Simulation summary

polar orthorhombic (Pca21) ZrO2 with Sr on 3.12% of the cation sites and compensating vacancies on 1.56% of the O sites, (001) film at -1% biaxial strain, one quasi-random Zr31SrO63 cell, uniform polarization reversal with the polar and spacer layers swapping roles | DFT-r2SCAN (remark: the same calculation in r2SCAN+rVV10 missed its lab check; real films switch at far lower fields) | theoretical intrinsic coercivity from the steepest slope of the polarization-reversal path, forward 8.9 MV/cm | backward intrinsic coercive field (maximum-slope estimate from the switching path) 7.1 MV/cm
methylated silica glass (SiCOH) with three Si atoms per methyl group (simulation cell Si30C10O55H30), one H2 molecule, at the bottleneck of one simulation cell, in a ring of 13 Si and 13 O, centered 1.55 Å from the nearest atom of the unperturbed glass, shortest contact H–H 2.10 Å | r2SCAN on r2SCAN+rVV10 geometries (remark: not checked against measurements; the glass is a bond-switching model) | bottleneck energy of the easiest permeation path through the glass, relative to the permeant in vacuum 0.30 eV | activation energy for diffusion, from the most stable site to the top of the easiest path through the glass 0.33 eV
interstitial Ga in amorphous SiBCN containing 8% H, q = +3, midgap Fermi level, mean over the most stable site in each supercell | r2SCAN+rVV10 on r2SCAN geometries (remark: not checked against measurements; the glass is a bond-switching model; the guest binds to a flaw of the glass in some cells; the glass settled further in some cells) | E_sol vs. bulk Ga 2.49 eV | E_sol (ref. free Ga atom) -0.54 eV
clean (110) facet of W, benzenethiol adsorbed, 1.13 nm² supercell | optB88-vdW//r2SCAN+rVV10 (remark: not checked against measurements) | molecular adsorption energy (negative if bound) -2.94 eV